formula & space group & case & lab value & theory & result \\
\hline
Cu₃ScS₃ & P-31m, #162 & - & - & HSE06 & cell volume per atom 16 Å^3/atom \\
Li₃RuO₄ & P2/c, #13 & - & - & r²SCAN & net spin moment 0.0 μB per atom \\
CsMoI₄ & C2/m, #12 & - & - & r2SCAN+rVV10 & formation energy per atom -0.8 eV per atom \\
α-manganese arsenide & P6₃/mmc, #194 & - & ordered moment = 2.7 μB (NiAs type, powder, for Mn, 293 K, magnetic form factor extrapolated to zero scattering vector, neutron diffraction), saturation magnetisation = 1.09 T (extrapolated to 0 K) & r²SCAN & max. atomic moment 3.73 Bohr magnetons; saturation magnetic polarisation Js 1.23 T; magnitude of the spin polarisation of the Fermi-level density of states 7 %; lowest energy among non-FM spin configurations, referenced to FM 75 meV per magnetic atom \\
Si2O3F2 & Fdd2 & - & - & PBE & net spin moment 0.0 μB per atom \\
Tl₃GeTe₃ & P-1, #2 & treated as non-magnetic & Tl3GeTe3 (triclinic, P-1): density = 7.68 g/cm³ (calculated from X-ray cell) & r2SCAN+rVV10 & crystallographic density Dx 7.33 g cm⁻³; atomisation energy per atom 2.92 eV per atom \\
Ba₂TaMoO₆ & P4/mmm, #123 & - & - & HSE06 & max. atomic moment 1.46 Bohr magnetons; saturation magnetic polarisation Js 0.00 T; lowest energy among non-FM spin configurations, referenced to FM -301 meV per magnetic atom \\
Tl₂RhF₆ & I4/mmm, #139 & - & - & r²SCAN & calculated E_gap 0.3 eV \\